m-HfO<sub>2</sub>, hydrogen at an interstitial site adjacent to an yttrium atom occupying a hafnium lattice site, total magnetic moment 0 μB for q = 0 and 1 μB for q = -1
functional: r2SCAN
remark: one charge is never the lowest (negative U); one charge would lose its carrier to a band; such values missed their lab check
relaxation energy (charge 0, from the geometry of charge -1): 0.83 eV
Huang Rhys factor (charge 0, from the geometry of charge -1): 20
effective phonon energy (charge 0, along the 0/-1 configuration coordinate): 33 meV
effective phonon energy (charge -1, along the 0/-1 configuration coordinate): 24 meV

alpha-Al<sub>2</sub>O<sub>3</sub> (space group #167), beryllium atom occupying an aluminum lattice site, total magnetic moment 1 μB for q = 0 and 0 μB for q = -1
functional: r2SCAN
remark: from an extrapolated curve; such values missed their lab check
relaxation energy (charge 0, from the geometry of charge -1): 0.81 eV
Huang Rhys factor (charge 0, from the geometry of charge -1): 12

low quartz (SiO<sub>2</sub>), hydrogen at an interstitial site adjacent to a phosphorus atom occupying a silicon lattice site, spin-polarized, total moment 1 μB at charge state +1 and 0 μB at charge state 0, not the lowest-energy structure but a metastable one at charge state 0
functional: r2SCAN
remark: it has rearranged away from the named sites; one charge is never the lowest (negative U); such values missed their lab check
relaxation energy (charge +1, from the geometry of charge 0): 1.66 eV
relaxation energy (charge 0, from the geometry of charge +1): 2.00 eV